{"compound": "Ge4SSe2Te", "space_group": "Pm", "method": "GW (G₀W₀@r2SCAN)", "calculated minimum direct band gap [eV]": 1.220}
{"compound": "NiCo2Mo", "space_group": "Fmmm", "method": "PBEsol", "average volume per atom [Å³/atom]": 11.3}
{"compound": "FeTaB(10-10) slab", "space_group": "P-62m", "system": "10.2 Å slab", "method": "PET-OMat-S (machine-learned potential)", "surface energy γ [J/m^2]": 3.53}
{"compound": "InPt6Nb", "space_group": "P4/mmm", "system": "W incorporated on the Nb sublattice, 1/4 substitution", "method": "r2SCAN+SOC", "remark": "doubtful: it includes the strain energy of another functional's geometry", "substitutional energy [eV]": 2.28}
{"compound": "CsRbLi4Sb2", "space_group": "Pmm2", "system": "neutral Sb vacancy (site 2 of 2), 32-atom cell", "method": "LDA", "remark": "doubtful", "net μ_spin per cell [μB]": 0.260, "largest single-site spin moment (m_max) [μB]": 0.018}
{"compound": "ZnCu4La5(110) slab", "space_group": "P4/mmm", "system": "5.1 Å slab", "method": "HSE06", "electronic DOS in a window of about ±0.2 eV centered on the Fermi energy [states/eV per atom]": 0.882}
{"compound": "BiCu2LaO2Se2", "space_group": "P4mm", "system": "Cl incorporated on the Se sublattice (site 2 of 2), 1/8 substitution", "method": "r2SCAN", "average distance from the dopant site to its 4 nearest neighbors [Å]": 3.188, "volumetric strain based on volume per atom [%]": 3.940}
{"compound": "Ba3SrCa4Sn4", "space_group": "Pm", "method": "PBEsol", "remark": "doubtful: the gap is so narrow that the bands may be inverted", "electron effective mass [m0]": 0.16}
{"compound": "SnPdNi5Sr2", "space_group": "Cm", "method": "HSE06", "average volume per atom [Å³/atom]": 17.5}
{"compound": "Ga2Ni3Mn", "space_group": "P-3m1", "method": "HSE06", "remark": "doubtful: it includes the strain energy of another functional's geometry", "formation energy per atom [eV per atom]": -0.42}
{"compound": "InAlPSb", "space_group": "Cc", "system": "(010) surface, 17.0 Å film", "method": "HSE06", "calculated E_gap [eV]": 1.50}
{"compound": "Ga3SiCN3", "space_group": "Pm", "method": "MS-B86bl", "average volume per atom [Å³/atom]": 11.2}
{"compound": "W4NbTa3", "space_group": "Pmmm", "system": "neutral missing Ta atom (site 2 of 2), 32-atom supercell, referenced to the pure elements", "method": "HSE06", "remark": "doubtful: it includes the strain energy of another functional's geometry", "energy of formation [eV]": 5.48}
{"compound": "diindium selenide(10-11) slab", "space_group": "P-3m1", "system": "8.9 Å slab", "method": "LDA", "remark": "doubtful: it includes the strain energy of another functional's geometry", "surface energy γ [J/m^2]": 0.49}
{"compound": "FeZn2", "space_group": "I41/amd", "system": "(001) surface, 5.4 Å film", "method": "HSEsol", "remark": "doubtful: it includes the strain energy of another functional's geometry", "surface energy γ [J/m^2]": 1.75}
{"compound": "BaB6", "space_group": "Pm-3m", "system": "(110) surface, 9.0 Å film", "method": "vdW-DF3-opt1", "work function φ [eV]": 4.76, "measured": "BaB6 (Pm-3m): work function 3.5 eV (thermionic)"}
{"compound": "Zn2MgS3", "space_group": "Pmn21", "system": "Sb incorporated on the S sublattice (next to 1 Mg and 3 Zn), 1/12 substitution", "method": "r2SCAN", "unit-cell edge length a [Å]": 3.854, "b-axis length [Å]": 11.77, "lattice parameter c [Å]": 5.625, "average distance from the dopant site to its 4 nearest neighbors [Å]": 2.611, "volumetric strain based on volume per atom [%]": 3.420}
{"compound": "Hg4Cd2Mg2Te7Se", "space_group": "I4mm", "method": "r2SCAN", "calculated density [g/cm3]": 7.709, "average distance from each atom to its closest neighbor [Å]": 2.933, "unit-cell edge length a [Å]": 5.946, "lattice parameter c [Å]": 24.95, "average nearest-neighbor distance around Te (CN = 6) [Å]": 3.036, "average nearest-neighbor distance around Se (CN = 6) [Å]": 2.952}
{"compound": "Au6In2Sn", "space_group": "C2/m", "method": "r2SCAN", "minimum nearest-neighbour distance [Å]": 2.795}
{"compound": "Al4PbBaO8", "space_group": "Pm", "method": "SCAN", "remark": "doubtful: it includes the strain energy of another functional's geometry", "formation energy referenced to the Ama2 phases of BaAl2O4 and PbAl2O4 [meV atom⁻¹]": 4.266}
{"compound": "Ta2MoPd", "space_group": "P4/mmm", "method": "MS0", "electronic DOS in a window of about ±0.4 eV centered on the Fermi energy [states/eV per atom]": 0.778}
{"compound": "Ir2ZrCa(110) slab", "space_group": "P4/mmm", "system": "11.4 Å slab", "method": "v2-sregTM", "calculated E_gap [eV]": 0.00}
{"compound": "HfNi9Si2", "space_group": "P4/mmm", "system": "neutral Ni vacancy (site 2 of 4), 48-atom cell, from the pure elements", "method": "r2SCAN", "energy of formation [eV]": 1.59}
{"compound": "SnGe5N8", "space_group": "I-4", "system": "neutral Sn-on-Ge antisite (site 2 of 2), 28-atom cell", "method": "r2SCAN", "average outward breathing displacement of the defect's nearest neighbours [Å]": 0.167, "greatest distance moved by any host atom [Å]": 0.176}